Within RPBE ΔSCF on r2SCAN+rVV10 geometries, a surface Ru atom (bonded to 2 H and 9 Ru; level with the adsorbate-free surface's top heavy atom; one of 3 alike) beside reacted NEt3 (turned into C6H16N (with H from the slab, with no bond to the surface)) on Ru(0001), with a full layer of H in fcc hollows (coverage 0.99 per nm²) (remark: its lab check passed, but had no case like this; other products may be lower) is found to have a core-level Ru 3d5/2 binding energy (from the Fermi level, calibrated to one measured line) of 279.72 eV and a core-level Ru 3d5/2 binding-energy shift (relative to the substrate's own line) of -0.27 eV.